Relaxed structures from a DFT study of an ordered monolayer of the alkyne C10H18 (R-C≡CH → RCC* + ½ H2, R = octyl) on bare Ag(111)

They can include metastable forms, forms that only their symmetry keeps from distorting, and reference structures, such as a clean host or a free molecule. Many lattices were held, and may come from another functional. Learned potentials proposed many of the starting structures, and made any amorphous part.

A slab (20 Ag, 20 C and 34 H atoms), relaxed in rev-vdW-DF2 with the first 10 atoms held:
74
Lattice="-7.2064 2.4964 0 0 -4.9927 0 0 0 36" pbc="T T F"
Ag -2.882 -3.328 1
Ag 0 -3.328 1
Ag -4.324 -0.832 1
Ag -1.441 -0.832 1
Ag -5.765 1.664 1
Ag -1.441 -4.161 3.354
Ag -5.765 -1.664 3.354
Ag -2.883 -1.664 3.354
Ag 0 -1.664 3.354
Ag -4.324 0.832 3.354
Ag -4.308 -2.536 5.696
Ag -1.425 -2.536 5.722
Ag -5.794 -0.03 5.726
Ag -2.908 -0.034 5.736
Ag -0.013 -0.012 5.72
Ag -1.45 -0.856 8.02
Ag -5.756 1.605 8.012
Ag -2.884 -3.39 8.088
Ag -4.32 -0.838 8.078
Ag -0.02 -3.358 8.282
C -5.619 -1.742 9.627
C -1.562 -2.498 9.695
C -1.822 -1.74 10.646
C -5.558 -2.393 10.683
H -3.194 -0.505 11.629
H -1.512 0.026 11.734
C -2.157 -0.875 11.768
C -5.507 -3.075 11.964
H -6.219 1.067 11.954
H -4.501 1.468 12.099
H -6.83 -1.711 13.004
C -5.814 -2.127 13.138
C -2.03 -1.568 13.138
H -5.124 -1.266 13.089
H -2.71 -2.439 13.168
H -1.007 -1.976 13.243
H -3.355 -0.217 14.191
C -2.332 -0.63 14.306
H -1.65 0.242 14.265
C -5.698 -2.801 14.503
H -4.68 -3.222 14.619
H -6.391 1.329 14.556
H -7 -1.418 15.541
H -5.289 -0.98 15.597
H -2.909 -2.165 15.721
C -5.982 -1.842 15.658
C -2.211 -1.307 15.672
H -1.196 -1.738 15.778
H -3.5 0.067 16.739
C -2.483 -0.362 16.843
H -1.788 0.498 16.788
C -5.861 -2.491 17.036
H -6.555 1.641 17.101
H -4.844 -2.915 17.151
H -7.155 -1.096 18.068
H -5.442 -0.666 18.123
C -6.139 -1.524 18.187
C -2.355 -1.03 18.212
H -3.052 -1.888 18.27
H -1.339 -1.46 18.318
H -1.942 -4.204 19.305
H -3.646 0.336 19.279
C -2.624 -0.078 19.379
C -6.021 -2.173 19.566
H -6.704 1.952 19.617
H -5.002 -2.585 19.685
H -0.146 -3.311 20.633
C -6.326 -1.209 20.711
C -2.468 -0.742 20.746
H -5.638 -0.347 20.699
H -3.154 -1.599 20.853
H -1.442 -1.12 20.887
H -2.679 -0.04 21.568
H -6.231 -1.699 21.693

A slab (20 Ag, 20 C and 34 H atoms), relaxed in rev-vdW-DF2 with the first 10 atoms held:
74
Lattice="-7.2064 2.4964 0 0 -4.9927 0 0 0 36" pbc="T T F"
Ag -2.882 -3.328 1
Ag 0 -3.328 1
Ag -4.324 -0.832 1
Ag -1.441 -0.832 1
Ag -5.765 1.664 1
Ag -1.441 -4.161 3.354
Ag -5.765 -1.664 3.354
Ag -2.883 -1.664 3.354
Ag 0 -1.664 3.354
Ag -4.324 0.832 3.354
Ag -4.338 -2.527 5.727
Ag -1.451 -2.536 5.731
Ag -2.924 -0.044 5.699
Ag -0.028 -0.041 5.697
Ag -5.771 -0.026 5.753
Ag -2.913 -3.403 8.063
Ag -0.061 -3.352 8.064
Ag -1.469 -0.92 8.061
Ag -5.795 1.586 8.092
Ag -4.365 -0.922 8.166
C -2.767 0.028 9.617
C -6.01 -2.014 9.725
C -6.485 -1.285 10.615
C -2.919 -0.185 10.827
H -0.827 -2.636 11.444
H -6.417 0.546 11.625
C -6.981 -0.409 11.67
C -3.114 -0.468 12.233
H -3.916 -1.226 12.339
H -2.195 -0.939 12.637
H -4.406 1.201 12.754
H -2.678 -3.453 12.922
C -6.899 -1.004 13.092
C -3.447 0.765 13.092
H -0.386 -4.359 13.168
H -5.886 -1.412 13.264
H -1.017 -2.027 13.96
H -6.511 0.881 14.071
C -0.018 -2.458 14.163
C -3.503 0.4 14.573
H -4.27 -0.382 14.732
H -2.539 -0.067 14.862
H -4.755 -2.957 15.249
H -3.02 -2.628 15.343
C -3.78 -3.417 15.506
C -7.203 -0.488 15.599
H -0.741 -3.796 15.709
H -6.219 -0.949 15.814
H -1.263 -1.428 16.408
H -6.743 1.424 16.499
C -0.277 -1.885 16.627
C -3.778 1.158 16.976
H -4.527 0.357 17.128
H -2.797 0.7 17.217
H -5.042 -2.249 17.731
H -3.314 -1.888 17.803
C -4.054 -2.697 17.956
C -0.257 -2.36 18.08
H -1.002 -3.167 18.219
H -6.479 -0.321 18.304
H -1.519 -0.79 18.864
H -7 2.071 18.922
C -0.529 -1.236 19.081
C -4.022 -3.153 19.416
H -4.74 1.01 19.549
H -3.026 -3.581 19.638
H -5.346 -1.627 20.237
H -3.62 -1.203 20.312
C -4.336 -2.036 20.409
C -0.479 -1.692 20.539
H -1.219 -2.486 20.735
H -6.693 0.399 20.797
H -0.689 -0.861 21.231
H -4.296 -2.394 21.45

A slab (20 Ag, 20 C and 34 H atoms), relaxed in rev-vdW-DF2 with the first 10 atoms held:
74
Lattice="-7.2064 2.4964 0 0 -4.9927 0 0 0 36" pbc="T T F"
Ag -2.882 -3.328 1
Ag 0 -3.328 1
Ag -4.324 -0.832 1
Ag -1.441 -0.832 1
Ag -5.765 1.664 1
Ag -1.441 -4.161 3.354
Ag -5.765 -1.664 3.354
Ag -2.883 -1.664 3.354
Ag 0 -1.664 3.354
Ag -4.324 0.832 3.354
Ag -4.337 -2.518 5.743
Ag -1.461 -2.524 5.705
Ag -5.743 -0.05 5.697
Ag -2.872 -0.042 5.734
Ag -0.027 -0.033 5.721
Ag -2.891 -3.381 8.042
Ag -0.008 -3.405 8.019
Ag -5.737 1.66 8.029
Ag -4.328 -0.897 8.166
Ag -1.472 -0.887 8.192
C -7.097 0.679 9.535
C -3.201 0.004 9.806
C -2.837 0.808 10.685
C -6.695 0.894 10.689
H -2.489 -2.185 11.16
H -1.163 -3.284 11.499
C -2.261 -3.185 11.581
C -6.327 1.111 12.072
H -5.509 1.853 12.127
H -4.937 -0.506 12.477
H -6.64 -0.976 12.574
H -7.195 1.571 12.589
C -5.929 -0.172 12.83
C -2.647 -3.178 13.07
H -3.727 -2.976 13.18
H -2.131 -2.306 13.513
H -2.938 -0.266 13.623
H -1.247 0.255 13.606
C -2.27 0.576 13.882
C -5.945 0.063 14.339
H -6.938 0.467 14.619
H -5.217 0.853 14.601
H -6.414 -1.961 14.946
H -4.681 -1.6 14.922
C -5.67 -1.178 15.186
C -2.311 -4.142 15.389
H -1.591 -3.334 15.621
H -3.307 -3.739 15.661
H -1.014 -0.772 16
H -2.737 -1.163 16.069
C -2.005 -0.358 16.273
C -5.715 -0.867 16.682
H -6.707 -0.437 16.928
H -4.981 -0.07 16.908
H -4.463 -2.502 17.346
H -6.194 2.134 17.389
C -5.45 -2.064 17.592
C -2.017 -0.023 17.766
H -1.279 -4.216 17.967
H -3.004 0.402 18.036
H -0.73 -1.633 18.412
H -2.45 -2.025 18.456
C -1.724 -1.22 18.671
C -5.484 -1.694 19.076
H -6.482 -1.285 19.324
H -4.769 -0.871 19.255
H -4.146 -3.251 19.812
H -5.868 1.298 19.859
C -5.16 -2.863 20.004
C -1.763 -0.874 20.159
H -1.034 -0.084 20.402
H -2.759 -0.509 20.457
H -1.528 -1.75 20.786
H -5.206 -2.564 21.063

A slab (12 Ag, 10 C and 17 H atoms), relaxed in rev-vdW-DF2 with the first 6 atoms held:
39
Lattice="-4.3238 2.4964 0 0 -4.9927 0 0 0 36" pbc="T T F"
Ag 0 -3.328 1
Ag -1.441 -0.832 1
Ag -2.882 1.664 1
Ag -2.883 -1.664 3.354
Ag 0 -1.664 3.354
Ag -1.441 0.832 3.354
Ag -1.442 -2.48 5.735
Ag -2.895 -0.01 5.722
Ag -4.302 2.479 5.749
Ag -1.457 -0.86 8.09
Ag -4.307 -0.815 8.068
Ag -2.917 1.672 8.121
C -1.579 0.871 9.65
C -0.84 -4.26 10.64
H -3.365 -2.405 11.507
H -3.379 0.075 11.697
C -4.299 -1.883 11.802
C -3.954 -0.519 12.429
H -0.569 -2.462 12.618
H -0.462 -0.03 12.561
H -2.238 -1.235 13.538
C -3.174 -0.674 13.733
H -2.235 1.279 13.721
H -3.755 -1.3 14.437
C -2.837 0.654 14.407
H -3.773 1.219 14.584
H -1.163 -0.087 15.563
C -2.099 0.481 15.734
H -1.139 -2.57 15.768
C -1.768 -3.194 16.432
H -2.709 -0.147 16.41
H -2.702 -2.619 16.587
H -0.127 -3.951 17.617
C -1.062 -3.381 17.776
H -0.111 -1.419 17.843
H -1.691 -4.009 18.432
C -0.746 -2.061 18.475
H -1.67 -1.498 18.69
H -0.221 -2.219 19.43

A slab (12 Ag, 10 C and 17 H atoms), relaxed in rev-vdW-DF2 with the first 6 atoms held:
39
Lattice="-4.3238 2.4964 0 0 -4.9927 0 0 0 36" pbc="T T F"
Ag 0 -3.328 1
Ag -1.441 -0.832 1
Ag -2.882 1.664 1
Ag -2.883 -1.664 3.354
Ag 0 -1.664 3.354
Ag -1.441 0.832 3.354
Ag -1.43 -2.475 5.743
Ag -4.315 2.491 5.719
Ag -2.902 -0.024 5.75
Ag -2.897 -3.314 8.024
Ag -1.42 -0.855 8.125
Ag -4.295 -0.837 8.152
C -1.368 -4.173 9.687
C -2.2 1.08 10.578
H -4.184 1.508 11.053
H -2.51 -1.489 11.528
C -3.206 1.444 11.568
C -2.902 -2.208 12.27
H -3.302 0.644 12.326
H -3.857 -1.79 12.636
H -0.988 -2.808 13.077
C -1.935 -2.365 13.44
H -1.134 -0.356 13.48
H -2.357 -3.093 14.16
C -1.64 -1.057 14.168
H -2.598 -0.572 14.443
H -4.172 0.753 15.172
C -0.802 -1.244 15.433
H -4.259 -1.759 15.499
H -1.326 -1.938 16.117
C -0.504 0.061 16.166
H -1.457 0.584 16.378
H -3.11 -3.153 17.264
C -4.061 -2.629 17.474
H -3.183 -0.635 17.56
H -0.313 -0.803 18.137
C -3.77 -1.316 18.197
H -0.381 -3.291 18.462
H -3.204 -1.48 19.128

A slab (12 Ag, 10 C and 17 H atoms), relaxed in rev-vdW-DF2 with the first 6 atoms held:
39
Lattice="-4.3238 2.4964 0 0 -4.9927 0 0 0 36" pbc="T T F"
Ag 0 -3.328 1
Ag -1.441 -0.832 1
Ag -2.882 1.664 1
Ag -2.883 -1.664 3.354
Ag 0 -1.664 3.354
Ag -1.441 0.832 3.354
Ag -4.323 2.493 5.691
Ag -1.434 -2.502 5.759
Ag -2.889 0.001 5.757
Ag -4.321 -0.824 8.127
Ag -1.456 -0.844 8.075
Ag -2.875 1.659 8.102
C -4.32 -2.359 9.677
C -0.231 -0.562 10.677
H -0.565 -2.434 11.559
H -2.707 -1.185 11.747
C -0.551 -1.363 11.848
C -1.904 -0.979 12.477
H -4.071 1.239 12.601
H -1.915 0.112 12.662
H -2.139 -2.817 13.595
C -2.159 -1.726 13.784
H -4.319 -1.565 13.768
H -1.327 -1.53 14.488
C -3.478 -1.352 14.455
H -3.501 -0.257 14.627
H -3.673 1.825 15.617
C -3.7 -2.073 15.784
H -1.537 0.558 15.814
C -0.684 -4.197 16.478
H -2.852 -1.855 16.461
H -0.719 -3.099 16.628
H -0.842 -0.999 17.669
C -0.874 0.096 17.824
H -3.05 0.242 17.896
H -0.015 -4.66 18.479
C -2.175 0.479 18.524
H -2.207 -3.432 18.736
H -2.294 -0.053 19.481

A slab (28 Ag, 20 C and 34 H atoms), relaxed in rev-vdW-DF2 with the first 14 atoms held:
82
Lattice="-10.089 -2.4964 0 0 -4.9927 0 0 0 36" pbc="T T F"
Ag -7.206 -5.825 1
Ag -4.324 -5.825 1
Ag -8.648 -3.328 1
Ag -5.765 -3.328 1
Ag -2.882 -3.328 1
Ag 0 -3.328 1
Ag -1.441 -0.832 1
Ag -8.648 -6.657 3.354
Ag -7.206 -4.161 3.354
Ag -4.324 -4.161 3.354
Ag -1.441 -4.161 3.354
Ag -5.765 -1.664 3.354
Ag -2.883 -1.664 3.354
Ag 0 -1.664 3.354
Ag -8.693 -5.006 5.717
Ag -5.777 -5.008 5.693
Ag -2.899 -5.01 5.733
Ag -0.026 -4.992 5.688
Ag -7.208 -2.537 5.741
Ag -4.35 -2.495 5.736
Ag -1.466 -2.5 5.779
Ag -7.241 -5.852 8.018
Ag -8.647 -3.388 8.046
Ag -4.379 -5.852 8.094
Ag -2.892 -3.283 8.102
Ag -0.022 -3.35 8.122
Ag -1.478 -0.842 8.144
Ag -5.844 -3.333 8.162
C -4.458 -4.119 9.642
C -0.136 -0.101 9.714
C -9.289 -2.601 10.537
C -3.737 -4.304 10.639
H -7.272 -5.702 10.999
H -7.371 -3.206 11.137
H -1.694 -2.673 11.43
H -2.021 -5.155 11.461
C -8.213 -2.597 11.521
C -2.843 -4.479 11.768
C -7.686 -6.193 11.901
H -8.529 -5.568 12.246
C -2.236 -3.156 12.266
H -8.562 -3.107 12.44
H -3.375 -4.981 12.599
H -3.051 -2.467 12.557
H -5.755 -1.882 12.587
H -5.657 -4.379 12.76
C -6.618 -6.308 12.989
H -0.457 -4.037 13.106
H -0.237 -1.515 13.244
C -1.291 -3.39 13.441
C -6.134 -4.977 13.559
H -7.021 -1.929 13.82
H -7.004 -4.386 13.906
C -0.731 -2.104 14.041
H -1.816 -3.961 14.232
H -4.312 -5.797 14.403
H -1.567 -1.473 14.403
H -4.107 -3.289 14.559
C -5.167 -5.171 14.728
H -8.994 -5.465 14.809
H -8.804 -2.955 15.06
C -9.839 -4.854 15.184
C -4.642 -3.872 15.334
H -5.673 -5.76 15.518
H -5.495 -3.24 15.646
C -9.295 -3.582 15.831
H -0.245 -2.976 15.957
H -2.87 -4.738 16.224
H -0.049 -0.48 16.219
H -2.631 -2.212 16.386
C -3.718 -4.097 16.532
H -7.475 -4.48 16.569
H -7.228 -1.968 16.854
C -8.304 -3.862 16.961
C -3.188 -2.798 17.136
H -4.263 -4.67 17.305
H -4.015 -2.165 17.499
C -7.741 -2.596 17.602
H -8.802 -4.479 17.732
H -8.544 -6.978 18.047
H -2.512 -2.988 17.984
H -7.016 -2.831 18.397

A slab (28 Ag, 20 C and 34 H atoms), relaxed in rev-vdW-DF2 with the first 14 atoms held:
82
Lattice="-10.089 -2.4964 0 0 -4.9927 0 0 0 36" pbc="T T F"
Ag -7.206 -5.825 1
Ag -4.324 -5.825 1
Ag -8.648 -3.328 1
Ag -5.765 -3.328 1
Ag -2.882 -3.328 1
Ag 0 -3.328 1
Ag -1.441 -0.832 1
Ag -8.648 -6.657 3.354
Ag -7.206 -4.161 3.354
Ag -4.324 -4.161 3.354
Ag -1.441 -4.161 3.354
Ag -5.765 -1.664 3.354
Ag -2.883 -1.664 3.354
Ag 0 -1.664 3.354
Ag -8.663 -5.013 5.734
Ag -5.795 -4.995 5.689
Ag -2.885 -5.038 5.736
Ag -0.024 -4.994 5.733
Ag -4.371 -2.514 5.714
Ag -1.453 -2.514 5.69
Ag -7.234 -2.502 5.782
Ag -4.324 -5.888 8.042
Ag -2.919 -3.359 8.013
Ag -5.79 -3.352 8.12
Ag -0.057 -3.359 8.089
Ag -8.661 -3.289 8.101
Ag -7.24 -5.84 8.155
Ag -1.523 -0.842 8.152
C -0.153 -1.631 9.64
C -5.89 -5.092 9.718
C -4.947 -5.053 10.533
C -9.506 -4.298 10.628
H -2.953 -3.115 10.961
H -3.01 -5.615 11.107
H -7.463 -2.647 11.374
H -7.782 -5.128 11.456
C -3.858 -5.019 11.501
C -8.605 -4.449 11.755
C -3.348 -3.613 11.869
C -8.002 -3.113 12.221
H -4.197 -3 12.223
H -4.184 -5.53 12.427
H -1.392 -4.25 12.532
H -8.821 -2.422 12.496
H -9.13 -4.935 12.598
H -1.337 -1.763 12.729
C -2.266 -3.709 12.946
H -6.215 -3.958 13.085
H -6.021 -6.424 13.162
C -7.056 -3.313 13.402
C -1.81 -2.371 13.523
H -2.646 -4.339 13.775
H -2.694 -1.797 13.864
C -6.512 -2.005 13.971
H -7.578 -3.868 14.206
H -7.357 -6.367 14.312
H -10.077 -5.665 14.389
H -9.899 -3.152 14.507
C -0.85 -2.545 14.701
H -4.683 -2.831 14.781
H -4.526 -5.301 14.947
C -5.536 -2.216 15.128
C -0.338 -1.233 15.291
H -1.355 -3.128 15.496
H -1.199 -0.607 15.595
C -5.011 -5.91 15.736
H -6.032 -2.812 15.919
H -5.864 -5.303 16.1
H -8.647 -4.566 16.192
H -8.431 -7.027 16.317
C -9.5 -3.928 16.491
H -3.177 -1.751 16.512
H -3.005 -4.212 16.71
C -4.022 -1.141 16.88
C -8.983 -2.615 17.074
H -10.038 -4.494 17.274
H -9.816 -6.978 17.427
C -3.494 -4.833 17.479
H -4.51 -1.743 17.668
H -4.312 -4.234 17.91
H -8.305 -2.784 17.926
H -2.758 -5.02 18.277

A slab (28 Ag, 20 C and 34 H atoms), relaxed in rev-vdW-DF2 with the first 14 atoms held:
82
Lattice="-10.089 -2.4964 0 0 -4.9927 0 0 0 36" pbc="T T F"
Ag -7.206 -5.825 1
Ag -4.324 -5.825 1
Ag -8.648 -3.328 1
Ag -5.765 -3.328 1
Ag -2.882 -3.328 1
Ag 0 -3.328 1
Ag -1.441 -0.832 1
Ag -8.648 -6.657 3.354
Ag -7.206 -4.161 3.354
Ag -4.324 -4.161 3.354
Ag -1.441 -4.161 3.354
Ag -5.765 -1.664 3.354
Ag -2.883 -1.664 3.354
Ag 0 -1.664 3.354
Ag -8.65 -4.979 5.744
Ag -2.913 -4.991 5.729
Ag -7.236 -2.496 5.696
Ag -4.359 -2.514 5.708
Ag -1.485 -2.509 5.687
Ag -0.02 -0.019 5.733
Ag -5.791 -5.031 5.784
Ag -5.802 -3.38 8.043
Ag -0.053 -3.304 8.035
Ag -4.393 -5.839 8.15
Ag -2.942 -3.358 8.079
Ag -1.418 -0.782 8.065
Ag -7.283 -5.848 8.154
Ag -8.715 -3.338 8.161
C -2.992 -1.665 9.629
C -7.241 -2.388 9.719
C -2.129 -1.591 10.525
C -6.771 -3.155 10.58
H -9.999 -5.731 11.043
H -5.841 -4.971 11.059
H -0.38 -0.814 11.386
C -6.211 -4.061 11.575
C -1.168 -1.555 11.616
H -4.312 -3.018 11.732
C -0.505 -2.912 11.921
H -1.29 -3.673 12.072
H -7.014 -4.411 12.253
C -5.071 -3.447 12.41
H -1.679 -1.193 12.531
H -8.475 -7.028 12.737
H -3.958 -5.273 12.698
H -8.928 -4.533 12.972
H -5.469 -2.606 13.008
C -9.705 -5.296 13.157
C -4.441 -4.496 13.324
C -9.043 -6.603 13.589
H -9.826 -7.342 13.845
H -2.644 -3.369 13.772
H -5.239 -5.019 13.889
H -0.22 -2.408 14.001
C -3.434 -3.92 14.318
H -7.274 -5.749 14.491
H -7.048 -3.291 14.583
H -2.258 -0.728 14.571
C -8.114 -6.408 14.788
H -3.938 -3.167 14.955
C -2.791 -4.986 15.206
C -7.556 -2.709 15.376
H -8.655 -5.856 15.581
H -3.585 -5.561 15.723
H -1.045 -3.821 15.729
H -8.391 -3.344 15.73
H -5.718 -1.881 16.149
C -1.823 -4.419 16.242
H -5.584 -4.403 16.445
H -0.619 -1.208 16.429
C -6.578 -2.464 16.526
H -2.364 -3.711 16.9
C -1.151 -0.502 17.095
C -6.083 -3.751 17.181
H -7.064 -1.825 17.287
H -9.485 -6.815 17.637
H -6.921 -4.323 17.613
H -1.929 -1.098 17.607
H -5.364 -3.547 17.99
C -0.179 -4.922 18.125
H -9.767 -3.22 18.701
H -0.701 -4.267 18.841
